Ga7AlSe5S3 in P3m1, +6.75% shear strain between [1-100] and [11-20]
functional: rev-vdW-DF2
electron effective mass: 0.41 m_e

SrSbS4 in P-1, no. 2, +3% (001) biaxial strain
functional: DFT (LDA)
electron effective mass: 0.49 m_e

ordered Rb1.5Na0.5AuSb in Pm, no. 6, lattice fixed to that of K3NaAu2Sb2
functional: DFT-HSE06
electron effective mass: 0.30 m_e

Ag2PbC2O6 in P-3, no. 147
functional: SCAN
electron effective mass: 1.28 m_e

C22H12Te4 in P-1, no. 2
functional: DFT (LDA)
electron effective mass: 1.47 m_e

MoV2O8 in Cmm2, no. 35, -0.75% axial strain in the [100] direction
functional: PBEsol+U
electron effective mass: 1.00 m_e

scheelite-type SrMoO4 in I41/a, at 4 GPa
functional: GLLB-SC
electron effective mass: 3.20 m_e

C32H22O2 in P2_1/c, no. 14, at p = 2 GPa
functional: TASK
remark: doubtful
electron effective mass: 1.89 m_e

PdRuHf2P2 in P-4m2, no. 115
functional: DFT-HSE06
remark: doubtful
electron effective mass: 0.29 m_e

VNbLu2O8 in I-4m2, no. 119
functional: DFT-r2SCAN
electron effective mass: 1.51 m_e

MgHCl in P6_3/mmc, no. 194, +0.75% (11-20) biaxial strain
functional: GLLB-SC
electron effective mass: 0.49 m_e

KAg3ZrSe2S2 in Cmm2, +3% biaxial strain in the (001) plane
functional: AM05
electron effective mass: 0.32 m_e

AlTe in C2/m, no. 12, lattice fixed to that of GaTe
functional: r2SCAN+D3(BJ)
remark: doubtful
electron effective mass: 0.46 m_e

CF2O3S2 in P3_121, no. 152
functional: rev-vdW-DF2
remark: doubtful
electron effective mass: 3.41 m_e

ordered BeZnS0.5Te1.5 in Pmm2, no. 25, at p = 1.5 GPa
functional: DFT-PBEsol
electron effective mass: 0.36 m_e

YMg2SbO6 in R3, no. 146
functional: DFT-HSE06
electron effective mass: 0.43 m_e

C10H10I4N2Zn in P21/c
functional: PBEsol+D3
remark: doubtful
electron effective mass: 5.80 m_e

ordered Hf0.5Zr0.25Ti0.25O2 in P-42m, no. 111
functional: DFT-PBEsol
remark: doubtful
electron effective mass: 1.93 m_e

SiO2 in P6_322, no. 182, ε = -2.4% along [11-20], all other strain components zero
functional: TASK
electron effective mass: 0.58 m_e
measured: SiO2 (amorphous): electron mass = 0.5 m_e (film, tunnelling effective mass, thermally grown thin oxide, Fowler-Nordheim tunnelling)

RbTe in P-62m, no. 189, at p = 0.5 GPa
functional: DFT-HSE06
electron effective mass: 0.24 m_e

SbGaBr6 in R-3
functional: DFT (LDA)
electron effective mass: 1.13 m_e

ordered PbMg3Se2Te1.5S0.5 in Fmm2, no. 42, (001) biaxial strain, ε_∥ = -3%, ε_⊥ = 0
functional: PBEsol+D3(BJ)
electron effective mass: 0.36 m_e

ScYSe2O6F2 in Pm, no. 6, +1.6% (010) biaxial strain
functional: DFT-r2SCAN
remark: doubtful
electron effective mass: 2.11 m_e

KBa2O6I in R-3
functional: WC
electron effective mass: 0.62 m_e

ordered Sc0.2Al0.8N in Immm, no. 71, -1.2% (001) biaxial strain
functional: LAK
electron effective mass: 0.55 m_e

AlGaIn5P7 in R3m, no. 160, +1.2% (0001) biaxial strain
functional: DFT-PBEsol
electron effective mass: 0.09 m_e

C7H3F2N in P21/m, at 1.5 GPa
functional: r2SCAN+D3(BJ)-ATM
electron effective mass: 2.16 m_e

C18H8N4O2 in C2/m, no. 12, at p = 4 GPa
functional: r2SCAN+D4
remark: doubtful
electron effective mass: 1.60 m_e

BaSrCdP2 in Cmc21
functional: DFT-r2SCAN
remark: doubtful
electron effective mass: 0.22 m_e

Zn3Hg2MgTe6 in Cm, no. 8
functional: mBJ
electron effective mass: 0.15 m_e

Tl4O5Te in I4/m
functional: DFT-PBEsol
electron effective mass: 0.32 m_e

C12H4F4At2O2 in P-1, no. 2
functional: optPBE-vdW
remark: doubtful
electron effective mass: 2.74 m_e